At the rev-vdW-DF2 level, CHC-covered Mo(111) (A = 1.2 nm²) (remark: the surface itself rearranges) shows a mean reaction energy per adsorbate for forming the adlayer from CH$_{4}$(g) and H$_{2}$(g), at 13.3 nm⁻² of 2.88 eV.